Formula & Symmetry & Case & Functional & Remark & Result \\
\hline
Ti & P6$_{3}$/mmc, #194 & free-standing 0.46 nm thick (0001) film, 2 atomic layers, 300 K, current along [11-20] & RPBE on rescaled r2SCAN geometries & not checked against measurements & ballistic conductance per width (Fermi level shifted by -0.2 eV) 4.76 G₀/nm; ballistic conductance per width (Fermi level shifted by -0.1 eV) 4.28 G₀/nm; ballistic conductance per width (Fermi level shifted by +0.1 eV) 3.51 G₀/nm; ballistic conductance per width (Fermi level shifted by +0.2 eV) 4.94 G₀/nm \\
alpha-Al2O3 & R-3c & C on O's site next to Cl on O's site, charge 0, spin 1/2, about C1 symmetry, nucleus: C with 4 Al at 1.90 to 1.97 Å, part of the defect and with the most spin & DD-PBE0 on HSE06 geometries & - & isotropic ¹³C hyperfine coupling a 40.9 MHz; axial ¹³C hyperfine coupling b (A∥ = a + 2b) 65.4 MHz; net spin on the atom (in its Voronoi cell) 0.738 electrons \\
clean (10$\bar{1}$0)-oriented AlN surface & - & surface Al atom (bonded to 3 N, and to As of the adsorbate; 0.1 Å below the adsorbate-free surface's top heavy atom) beside intact adsorbed AsH3, coverage 1.08 per nm² & HSE06 ΔSCF on r2SCAN+rVV10 geometries & its lab check passed, but had no case like this; at best metastable, as a reacted form is lower & core-level Al 2p3/2 binding-energy shift (relative to the substrate's own line) 0.49 eV \\
H_i in a-In-Hf-O (In:Hf = 5:1) & - & mean over sites & HISS & a learned potential made the glass; not checked against measurements; leaves out levels buried in the valence band, so may be too shallow; some of its traps are shallow in r2SCAN, and may ionise in a larger cell & filled Kohn-Sham defect level relative to the conduction band minimum (charge -1, as a hydroxyl beside two trapped electrons) -1.38 eV \\
baddeleyite (ZrO$_{2}$) & - & substitutional barium on the zirconium site (BaZr), charge -1, spin 1/2, about C1 symmetry, nucleus: Ba with 8 O at 2.39 to 3.28 Å, part of the defect, 4.45 Å from the atom with the most spin & PBEsol on HSE06 geometries & this charge is never the stable one; the isotropic part lacks core polarization & isotropic ¹³⁷Ba hyperfine coupling a 79.9 MHz; axial ¹³⁷Ba hyperfine coupling b (A∥ = a + 2b) 32.8 MHz \\
β-Si3N4 & P63/m & Ti on Si's site next to a vacancy of N, on the N site with 3 Si neighbours at a mean 1.73 Å, net spin 0 μB at charge +3 and 1 μB at charge +2, in a metastable form at charge +3 & DD-r2SCAN & one charge is never the lowest (negative U); such values missed their lab check & vertical emission energy if radiative (electron capture at charge +3) 5.18 eV; vertical photoionization energy (hole release from charge +3) 1.77 eV \\
Ga$_{2}$O$_{3}$ in the amorphous phase & - & Ga atom (bonded to 5 O; 3.41 Å from the defect) at interstitial H (charge -1; as H on metal; nearest metals Ga at 1.5 Å, Ga at 2.6 Å, Ga at 3.4 Å, Ga at 3.4 Å and Ga at 3.5 Å) & r2SCAN meta-GGA & not checked against measurements; a learned potential made the glass; usually not the lowest form at this charge; without the cell's charged background, about 0.2 eV higher per unit of positive charge; with the core hole its sign may differ & initial-state Ga 1s binding-energy shift (relative to its element's mean in the defect-free film) 0.19 eV; initial-state Ga 1s binding-energy shift (relative to the same atom without the defect) -0.07 eV \\
InGaZnO$_{4}$ & - & recoiling O atom, layered, Ga/Zn-ordered structure, axes b < a < c, bonded to 2 Ga and 2 Zn, 182-atom cell at 0 K, kicked along [0.54 1 0.46], 52° from pointing at a bonded neighbour, on a line that passes 1.1 Å from the In atom 4.6 Å ahead, one trajectory after a recoil of 14.3 eV & r2SCAN molecular dynamics & may be off, as a trajectory didn't conserve energy well & kinetic energy of the struck atom (at 28.82 fs) 2.76 eV; kinetic energy of the struck atom (at 42.84 fs) 0.55 eV; kinetic energy of the struck atom (at 62.3 fs) 0.30 eV; kinetic energy of the struck atom (at 95.16 fs) 0.18 eV; kinetic energy of the struck atom (at 140.16 fs) 0.20 eV; kinetic energy of the struck atom (at 207.66 fs) 0.29 eV \\
reaction Si2H6* + Cl* → SiH3SiH2* + HCl* on Si-terminated PtSi(011) (axes b < a < c) precovered with 6.3 Cl per nm² & - & 1.58 nm² cell & rev-vdW-DF2 & this method missed its lab check on clean surfaces' barriers; the layer rearranges into a higher form than its reference, and a lower one may exist; the barrier may be too high, as the path starts above the reactants' lowest state; the surface itself rearranges & activation barrier from the separately adsorbed reactants 1.57 eV \\
reactant complex of the gas-phase oxidative addition Rh(C2H4)Cp + HF → RhH(C2H4)CpF & - & singlet & ωB97X-D3(BJ) & - & F-H distance (bond that the reaction breaks) 0.94 Å; F-H Mayer bond order (bond that the reaction breaks) 0.90; Rh-F distance (bond that the reaction forms) 2.39 Å; Rh-F Mayer bond order (bond that the reaction forms) 0.17; Rh-H distance (bond that the reaction forms) 2.42 Å; Rh-H Mayer bond order (bond that the reaction forms) 0.00 \\
an extra Ru atom in amorphous GeSe & - & Fermi level at mid-gap & PBEsol on r2SCAN geometries & not checked against measurements; a learned potential made the glass & most stable charge state 0.00 e \\
reaction Mo(PhEt)2(g) → Mo(s) + 2 PhEt(g) & - & PhEt: ethylbenzene & r2SCAN+rVV10//rev-vdW-DF2 & this method missed its lab check, putting depositions too far uphill & electronic reaction energy -1.34 eV; reaction free energy with each gas at 1 bar (200 °C) -2.31 eV; reaction free energy with each gas at 1 bar (300 °C) -2.51 eV; reaction free energy with each gas at 1 bar (400 °C) -2.71 eV \\